Calculated properties

monoclinic LaFCl2 (C2/c, #15) by PBEsol => density 4.059 g/cm^3, mean NN distance 2.592 Å, lattice parameter a 9.120 Å, lattice parameter b 6.155 Å, cell parameter along the c axis 7.048 Å, angle β between the conventional lattice vectors a and c 108.9 degrees
orthorhombic Al5Ru (Pmmm, #47) by r²SCAN => density 4.395 g/cm^3, mean NN distance 2.617 Å, lattice parameter a 2.981 Å, lattice parameter b 3.684 Å, cell parameter along the c axis 8.119 Å, average Ru-site bond length (12 nearest neighbors) 2.724 Å
MgAg2PbSe4 (I-42m) by r²SCAN => density 5.616 g/cm^3, mean NN distance 2.618 Å, lattice parameter a 6.029 Å, cell parameter along the c axis 12.41 Å, average Pb-site bond length (4 nearest neighbors) 2.683 Å
tetragonal RhWZr2 (P4/mmm, #123) by r²SCAN => density 10.73 g/cm^3, mean NN distance 2.866 Å, lattice parameter a 3.305 Å, cell parameter along the c axis 6.647 Å, average Zr-site bond length (8 nearest neighbors) 2.868 Å
monoclinic Ga2CuLiSe3S (Cm, #8) by HSE06 => density 4.590 g/cm^3, mean NN distance 2.363 Å, lattice parameter a 7.781 Å, lattice parameter b 7.691 Å, cell parameter along the c axis 6.948 Å, angle β between the conventional lattice vectors a and c 123.5 degrees
monoclinic Al2PtCo (P2_1, #4) by r²SCAN => density 9.500 g/cm^3, mean NN distance 2.447 Å, lattice parameter a 4.746 Å, lattice parameter b 4.768 Å, cell parameter along the c axis 4.757 Å, angle β between the conventional lattice vectors a and c 90.08 degrees
orthorhombic MoTa2NbB4 (Amm2, #38) by r²SCAN => density 11.18 g/cm^3, mean NN distance 2.124 Å, lattice parameter a 6.284 Å, lattice parameter b 3.255 Å, cell parameter along the c axis 8.626 Å, average Ta-site bond length (7 nearest neighbors) 2.412 Å
monoclinic In3Sc2YTe6 (C2/m, #12) by r²SCAN => density 5.588 g/cm^3, mean NN distance 3.068 Å, lattice parameter a 7.444 Å, lattice parameter b 12.88 Å, cell parameter along the c axis 8.367 Å, angle β between the conventional lattice vectors a and c 107.2 degrees
cubic InPtPdTi (F-43m, #216) by r²SCAN => density 11.69 g/cm^3, mean NN distance 2.777 Å, lattice parameter a 6.414 Å, average Pt-site bond length (8 nearest neighbors) 2.777 Å
rhombohedral Zn4MgS5 (R3m, #160) by r²SCAN => density 3.675 g/cm^3, mean NN distance 2.341 Å, lattice parameter a 3.845 Å, cell parameter along the c axis 47.22 Å, average Zn-site bond length (4 nearest neighbors) 2.344 Å
stannite Cu2CdGeSe4 (I-42m) by r²SCAN => density 5.645 g/cm^3, mean NN distance 2.440 Å, lattice parameter a 5.774 Å, cell parameter along the c axis 11.08 Å, average Ge-site bond length (4 nearest neighbors) 2.407 Å [expt.: density 5.45 g/cm³ (α, stannite type), a = 5.748, c = 11.053 Å (α, stannite type)]
NiFeSe2 (P-4m2) by rVV10 (remark: not the ground state) => density 6.002 g/cm^3, mean NN distance 2.375 Å, lattice parameter a 3.696 Å, cell parameter along the c axis 5.520 Å, average Ni-site bond length (8 nearest neighbors) 2.494 Å
monoclinic AlGaInP2As (Cm, #8) by r²SCAN => density 4.215 g/cm^3, mean NN distance 2.413 Å, lattice parameter a 20.81 Å, lattice parameter b 4.017 Å, cell parameter along the c axis 6.956 Å, angle β between the conventional lattice vectors a and c 109.2 degrees
monoclinic AsTeS (C2/m, #12) by PBEsol => density 4.700 g/cm^3, mean NN distance 2.411 Å, lattice parameter b 3.909 Å, cell parameter along the c axis 5.920 Å, angle β between the conventional lattice vectors a and c 110.9 degrees, average As-site bond length (6 nearest neighbors) 2.792 Å
cubic GaNbO4 (gallium niobate) (F-43m, #216), +0.75% uniaxial strain along [110] by r²SCAN => density 2.509 g/cm^3, mean NN distance 1.820 Å, min. Nb–1NN distance 1.833 Å, d_max from Nb to its first coordination shell 1.836 Å, average strain perpendicular to the loading direction -0.306 %
Cs3RbNa2Sb2 (P3m1) by r²SCAN => density 3.574 g/cm^3, mean NN distance 3.616 Å, lattice parameter a 5.782 Å, average Sb-site bond length (3 nearest neighbors) 3.338 Å